First-principles data

- missing O atom near the interface of a SiO2 film on GaN(1-100), at a depth of 5.4 Å in amorphous SiO2 from interface 2, 2-fold coordinated by Si: r2SCAN (remark: one site in one model; one charge is only metastable; the same calculation in HSE06 missed its lab check) +1/0 CTL relative to the GaN VBM -0.21 eV